formula & symmetry & case & method & remark & result \\
\hline
trigonal Ga$_3$InSeS$_3$ & P3m1 & substitutional iodine impurity at the selenium site, substituted fraction x = 1/4 & r²SCAN+D4 & doubtful & total magnetic moment per cell 1 Bohr magnetons \\
ilmenite-type LiAsO$_3$ & - & neutral vacant lithium site, 40-site supercell & PBEsol+D3(BJ) & - & total magnetic moment per cell 1 Bohr magnetons; largest local spin magnetic moment μ$_{spin}$ 0.055 Bohr magnetons \\
hexagonal Ge$_3$Si$_3$N$_8$ & P$\bar{6}$ & substitutional bismuth impurity at the germanium site, substituted fraction x = 1/6 & AM05 & doubtful & total magnetic moment per cell 0.500 Bohr magnetons; largest local spin magnetic moment μ$_{spin}$ 0.112 Bohr magnetons \\
alpha-quartz GeO2 & P3121 & Ga substituting for Ge, 11.1% Ga & DFT (PBEsol) & - & total magnetic moment per cell 1 Bohr magnetons \\
PtTe$_2$ & - & substitutional bismuth impurity at the platinum site in a sheet, substituted fraction x = 1/12 & DFT (PBEsol) & - & total magnetic moment per cell 0.975 Bohr magnetons; largest local spin magnetic moment μ$_{spin}$ 0.151 Bohr magnetons \\
tetragonal In$_2$ZnSe$_4$ & I$\bar{4}$ & neutral vacant zinc site, biaxial ε$_∥$ = -1% on (001), 35 atoms/cell & DFT (PBEsol) & doubtful & total magnetic moment per cell 0.250 Bohr magnetons; largest local spin magnetic moment μ$_{spin}$ 0.032 Bohr magnetons \\
In2Ga2AlAs5 & R3m & neutral In-on-As antisite (next to 1 Al and 3 In), 40-atom cell & PBE+D3(BJ) & doubtful & total magnetic moment per cell 0.000 Bohr magnetons \\
tetragonal AlGaSc$_2$N$_4$ & I$\bar{4}$ & neutral vacant gallium site, 32-site supercell & DFT (PBEsol) & doubtful: the moment doesn't fit the electron count, so bands are partly filled on this k-mesh & total magnetic moment per cell 0.873 Bohr magnetons; largest local spin magnetic moment μ$_{spin}$ 0.136 Bohr magnetons \\
SnGe7 & P3m1 & neutral Ge vacancy (site 3 of 7), 32-atom cell & HSE03 & - & total magnetic moment per cell 0.013 Bohr magnetons; largest local spin magnetic moment μ$_{spin}$ 0.002 Bohr magnetons \\
orthorhombic TiZr$_2$HfO$_8$ & Cmm2 & neutral vacant oxygen site (site 4 of 4), 24-site supercell & DFT (PBE) & doubtful: the moment doesn't fit the electron count, so bands are partly filled on this k-mesh & total magnetic moment per cell 0.503 Bohr magnetons; largest local spin magnetic moment μ$_{spin}$ 0.174 Bohr magnetons \\
Ge$_2$PBr & - & neutral vacant bromine site in a sheet, supercell of 32 atoms at an in-plane biaxial strain of +2% & DFT (PBEsol) & doubtful: the moment doesn't fit the electron count, so bands are partly filled on this k-mesh & total magnetic moment per cell 0.555 Bohr magnetons; largest local spin magnetic moment μ$_{spin}$ 0.040 Bohr magnetons \\
rhombohedral MgGaAlO$_4$ & R3m & neutral magnesium antisite on the aluminum site, 28-site supercell & DFT (PBE) & - & total magnetic moment per cell 0.955 Bohr magnetons; largest local spin magnetic moment μ$_{spin}$ 0.073 Bohr magnetons \\
trigonal AlIn$_2$As$_2$Sb & P3m1 & substitutional tin impurity at the antimony site, -1.6% biaxial strain in the (0001) plane (indexed on the ordered cell), 1 in 4 & DFT (PBEsol) & doubtful: the moment doesn't fit the electron count, so bands are partly filled on this k-mesh & total magnetic moment per cell 0.660 Bohr magnetons; largest local spin magnetic moment μ$_{spin}$ 0.120 Bohr magnetons \\
cinnabar (HgS) & P3221 & N substituting for S, 1 in 12 & PBE+D3(BJ) & - & total magnetic moment per cell 1 Bohr magnetons; largest local spin magnetic moment μ$_{spin}$ 0.576 Bohr magnetons \\
zincite (ZnO) & - & substitutional manganese impurity at the zinc site, substituted fraction x = 1/18 & r2SCAN meta-GGA & - & total magnetic moment per cell 5 Bohr magnetons; largest local spin magnetic moment μ$_{spin}$ 4.412 Bohr magnetons \\
willemite-II Si$_3$N$_4$ & I$\bar{4}$3d & substitutional antimony impurity at the silicon site, 16.7% Sb doping & DFT (PBE) & doubtful & total magnetic moment per cell 0.391 Bohr magnetons; largest local spin magnetic moment μ$_{spin}$ 0.050 Bohr magnetons \\
monoclinic Al$_5$GaP$_6$ & Pm & substitutional sulfur impurity at the phosphorus site (site 6 of 6), substituted fraction x = 1/12 & DFT (PBEsol) & doubtful & total magnetic moment per cell 0.393 Bohr magnetons; largest local spin magnetic moment μ$_{spin}$ 0.010 Bohr magnetons \\
15R-SiC & R3m & neutral carbon self-interstitial, 40-site supercell & PBE+D3(BJ) & doubtful: the moment doesn't fit the electron count, so bands are partly filled on this k-mesh & total magnetic moment per cell 0.972 Bohr magnetons; largest local spin magnetic moment μ$_{spin}$ 0.233 Bohr magnetons \\
tetragonal Mg$_4$GeSiO$_8$ & I$\bar{4}$ & neutral vacant magnesium site, 28-site supercell & DFT (PBEsol) & - & total magnetic moment per cell 2 Bohr magnetons; largest local spin magnetic moment μ$_{spin}$ 0.280 Bohr magnetons \\
2H-WTe2 & P63/mmc & neutral W-on-Te antisite, under +2.4% of biaxial strain in the (0001) plane, 24-atom cell & rev-vdW-DF2 & doubtful & total magnetic moment per cell 0.152 Bohr magnetons; largest local spin magnetic moment μ$_{spin}$ 0.029 Bohr magnetons \\
diamond cubic Si & Fd$\bar{3}$m & aluminum substitutional, substituted fraction x = 1/54 & DFT (PBE) & doubtful & total magnetic moment per cell 0.157 Bohr magnetons; largest local spin magnetic moment μ$_{spin}$ 0.007 Bohr magnetons \\
trigonal GaAl$_5$N$_6$ & P31m & substitutional cadmium impurity at the aluminum site (site 2 of 2), 20% Cd doping & HSE06 hybrid DFT & doubtful & total magnetic moment per cell 0.996 Bohr magnetons \\
zinc-blende ZnTe & - & neutral vacant zinc site, 32-site supercell & r2SCAN meta-GGA & doubtful: the moment doesn't fit the electron count, so bands are partly filled on this k-mesh & total magnetic moment per cell 0.889 Bohr magnetons; largest local spin magnetic moment μ$_{spin}$ 0.060 Bohr magnetons \\
rock-salt PbTe & Fm-3m & Sb substituting for Pb, 12.5% Sb & DFT-LDA & doubtful: the moment doesn't fit the electron count, so bands are partly filled on this k-mesh & total magnetic moment per cell 0.547 Bohr magnetons; largest local spin magnetic moment μ$_{spin}$ 0.107 Bohr magnetons \\
orthorhombic TiZrPb$_2$O$_6$ & Pmm2 & substitutional indium impurity at the lead site, substituted fraction x = 1/6 & DFT (PBE) & - & total magnetic moment per cell 1 Bohr magnetons \\
rhombohedral Al$_2$NP & R3m & neutral phosphorus antisite on the aluminum site (4-fold site), 28-site supercell & r²SCAN0 & doubtful & total magnetic moment per cell 0.251 Bohr magnetons; largest local spin magnetic moment μ$_{spin}$ 0.013 Bohr magnetons \\
monoclinic Ge$_5$Si$_7$ & Cm & neutral vacant silicon site (site 2 of 7), 36-site supercell & DFT (PBEsol) & doubtful & total magnetic moment per cell 0.333 Bohr magnetons; largest local spin magnetic moment μ$_{spin}$ 0.063 Bohr magnetons \\
cubic perovskite RbMgF3 & Pm-3m & neutral Rb vacancy, 40-atom cell & r²SCAN+rVV10 & - & total magnetic moment per cell 1 Bohr magnetons; largest local spin magnetic moment μ$_{spin}$ 0.047 Bohr magnetons \\
B3 AlP & - & neutral vacant phosphorus site, 54-site supercell & r2SCAN meta-GGA & doubtful: the moment doesn't fit the electron count, so bands are partly filled on this k-mesh & total magnetic moment per cell 0.750 Bohr magnetons; largest local spin magnetic moment μ$_{spin}$ 0.039 Bohr magnetons \\
Al4GeO8 & C2/m & Mg substituting for Al (6-fold site), 1 in 8 & DFT (PBEsol) & - & total magnetic moment per cell 0.999 Bohr magnetons; largest local spin magnetic moment μ$_{spin}$ 0.191 Bohr magnetons \\
cubic NbLuBa$_2$O$_6$ & Fm$\bar{3}$m & neutral vacant barium site, 30-site supercell & DFT (PBE) & - & total magnetic moment per cell 1.909 Bohr magnetons; largest local spin magnetic moment μ$_{spin}$ 0.166 Bohr magnetons \\
trigonal AlGaN$_2$ & P3m1 & substitutional carbon impurity at the nitrogen site (site 5 of 8), 12.5% C doping & r2SCAN meta-GGA & doubtful & total magnetic moment per cell 0.235 Bohr magnetons; largest local spin magnetic moment μ$_{spin}$ 0.116 Bohr magnetons \\